First-principles data

## CsRbCaH4 (Cmcm)
HSE06 results
formation energy from the elements: -0.36 eV/atom

## YScCu2 (P4/mmm, no. 123), (110) surface, film 7.0 angstroms in thickness
r²SCAN results
average DOS within approximately ±0.2 eV of the Fermi level: 0.877 states/eV per atom

## Ta2MoPd (P4/mmm, no. 123), (110) surface, film 6.9 angstroms in thickness
HSEsol results
calculated band-gap energy: 0.00 eV

## Nb2MoVS8 (P-6m2, no. 187), antimony-for-sulfur substitution (Sb_S) (site 1 of 4), 12.5% Sb-doped
LDA (VWN) results
average DOS within approximately ±0.4 eV of the Fermi level: 0.476 states/eV per atom
DOS spin polarization near EF: -3.15 %
net magnetic moment of the simulation cell (spin only): 0.522 Bohr magnetons
maximum local spin moment: 0.448 Bohr magnetons

## Au2Sn3 (R-3c, no. 167), (11-20) surface, film 10.9 angstroms in thickness
PBEsol results
average DOS within approximately ±0.2 eV of the Fermi level: 0.500 states/eV per atom

## Cd4Se3Te (P3m1), neutral Cd-on-Te antisite (site 1 of 2), 48-atom cell
r²SCAN results
remark: doubtful: the moment doesn't fit the electron count, so bands are partly filled on this k-mesh
net magnetic moment of the simulation cell (spin only): 1.556 Bohr magnetons
maximum local spin moment: 0.170 Bohr magnetons

## HfNbTi2C4 (P-1, no. 2)
HSE06 results
average DOS within approximately ±0.4 eV of the Fermi level: 0.175 states/eV per atom

## TaW2MoS8 (Cm), neutral Mo-on-W antisite (site 2 of 2), 24-atom cell, from the pure elements
HSE06+D3(BJ) results
remark: doubtful: it includes the strain energy of another functional's geometry
formation enthalpy: -0.15 eV

## Si2C (I41/amd), (110) surface, 5.7 Å film
BLYP results
WF: 4.76 eV

## Rh4BiP3S4 (R3, no. 146)
SCAN+rVV10 results
directional harmonic mean hole mass ⟨1/mh*⟩⁻¹: 0.518 m_e
median ħω of optical transitions: 3.414 eV

## Cd4SnGe3As8 (I-4m2, no. 119)
WC results
remark: doubtful: it includes the strain energy of another functional's geometry
formation energy from the elements: 0.01 eV/atom

## W2PtPd3 (Pmm2, no. 25), (110) surface, film 6.8 angstroms in thickness
r²SCAN results
WF: 5.13 eV

## La3Pd4Ge4 (C2/m, no. 12)
PBEsol results
average DOS within approximately ±0.4 eV of the Fermi level: 0.661 states/eV per atom

## ErTlSe2 (R-3m, no. 166), (11-20) surface, film 4.1 angstroms in thickness
EV93 results
maximum local spin moment: 2.744 Bohr magnetons

## Ag2HgGeSe2Te2 (Fmm2), (110) surface, 6.1 Å film
r²SCAN results
avg. NN distance rNN: 2.491 Å
shortest interatomic distance: 2.296 Å

## niobium diselenide (P6_3/mmc, no. 194), aluminum-for-niobium substitution (AlNb) (site 1 of 2), substituted fraction x = 1/12
r²SCAN+rVV10+SOC results
average DOS within approximately ±0.4 eV of the Fermi level: 0.579 states/eV per atom

## Sc4Au3Ge (R-3m, no. 166), (10-10) surface, film 4.1 angstroms in thickness
r²SCAN results
average DOS within approximately ±0.2 eV of the Fermi level: 0.870 states/eV per atom

## ZrTaIr2 (P4/mmm, no. 123), ruthenium-for-iridium substitution (RuIr), substituted fraction x = 1/16
PET-OMat-S (machine-learned potential) results
substitution energy: 0.49 eV

## InGa3Al2Sb6 (C2), neutral Al-on-Ga antisite (site 2 of 3), 36-atom cell
HSE06 results
calculated largest eigenvalue gap in the neighborhood of the Fermi level: 1.115 eV
calculated HOMO-LUMO energy gap ΔEHL: 1.115 eV

## V4ZnAlC2 (P-6m2), (11-20) surface, 5.8 Å film
HSE06 results
calculated band-gap energy: 0.00 eV

## titanium trisulfide, neutral sulfur-on-titanium antisite defect (STi) in a sheet, 32-atom host supercell
SCAN results
calculated largest eigenvalue gap in the neighborhood of the Fermi level: 0.234 eV
calculated HOMO-LUMO energy gap ΔEHL: 0.234 eV

## Sc4InGaN2 (P-6m2, no. 187), neutral nitrogen self-interstitial (N_i), 32-atom host supercell
r²SCAN results
maximum displacement of a host atom from its unrelaxed position: 0.351 Å

## V3Fe4Ga (Pmmm, no. 47)
vdW-DF-cx results
average DOS within approximately ±0.4 eV of the Fermi level: 1.136 states/eV per atom
DOS spin polarization near EF: 27.99 %
maximum local spin moment: 1.471 Bohr magnetons

## Hf2TaNb3C6 (P-3m1, no. 164), neutral niobium vacancy (VNb) (site 2 of 2), 48-atom supercell, referenced to the pure elements
HSE06 results
remark: doubtful: it includes the strain energy of another functional's geometry
formation enthalpy: 5.51 eV

## Mg2LaAg (F-43m, no. 216), gold-for-magnesium substitution (AuMg) (next to 4 Ag and 4 Mg), substituted fraction x = 1/16
r²SCAN-L results
average DOS within approximately ±0.4 eV of the Fermi level: 0.608 states/eV per atom

## TaCuAl2 (P4/mmm, no. 123), neutral aluminum-on-copper antisite defect (AlCu), 32-atom host supercell
TASK results
average DOS within approximately ±0.4 eV of the Fermi level: 0.236 states/eV per atom

## Cd5SSe4 (I-4, no. 82), (100) surface, film 4.8 angstroms in thickness
HSE06 results
specific surface energy: 0.51 J m⁻²

## Ti6Rh7Al16 (Fm-3m), Hf substituting for Ti, 1 in 6
LDA results
average DOS within approximately ±0.4 eV of the Fermi level: 0.568 states/eV per atom

## Ga2AlAs3 (C2, no. 5)
LDA results
polycrystalline longitudinal sound velocity: 5.223 km/s
aggregate shear-wave velocity VS: 3.001 km/s
Debye temperature derived from elastic moduli: 353.6 K

## TaPt2Si3, film, in (010) orientation,, approximately 9 Å thick, indexed in the ordered unit cell, with Ti on the outermost Ta sites
mBEEF results
average DOS within approximately ±0.2 eV of the Fermi level: 0.433 states/eV per atom

## Ag3CuIn (Pnma, no. 62), (100) surface, film 3.5 angstroms in thickness
HSE06 results
remark: doubtful: it includes the strain energy of another functional's geometry
specific surface energy: 0.94 J m⁻²

## NbPt3S8 (P-3m1, no. 164)
r²SCAN+D3(BJ) results
elastic stiffness constant C33: 30.68 GPa
elastic stiffness constant C44: 15.02 GPa
highest Γ-point phonon frequency of the simulation cell: 350.6 1/cm
Voigt-Reuss-Hill Poisson ratio ν_VRH: 0.287